Formula & Symmetry & Theory & Result \\
\hline
La$_{2}$RhIrP$_{2}$O$_{2}$ & P$\bar{4}$m2, #115 & DFT-r2SCAN & elastic stiffness C11 201 GPa; elastic stiffness C12 57.1 GPa; elastic stiffness C13 79.1 GPa; elastic stiffness C33 141 GPa; elastic stiffness C44 45.5 GPa; elastic stiffness C66 49.9 GPa \\
LaNiCu$_{2}$ & P$\bar{1}$, #2 & DFT-r2SCAN & elastic stiffness C24 3.5 GPa; elastic stiffness C25 6.5 GPa; elastic stiffness C26 3.7 GPa; elastic stiffness C34 -4.5 GPa; elastic stiffness C35 -3.9 GPa; elastic stiffness C36 4.8 GPa \\
Ba2Ir7O18 & P-1 & DFT-r2SCAN & elastic stiffness C11 264 GPa; elastic stiffness C12 107 GPa; elastic stiffness C13 94.6 GPa; elastic stiffness C22 272 GPa; elastic stiffness C23 108 GPa; elastic stiffness C33 204 GPa \\
V3Ir5 & Amm2 & DFT-r2SCAN & elastic stiffness C11 606 GPa; elastic stiffness C12 161 GPa; elastic stiffness C13 194 GPa; elastic stiffness C22 603 GPa; elastic stiffness C23 171 GPa; elastic stiffness C33 547 GPa \\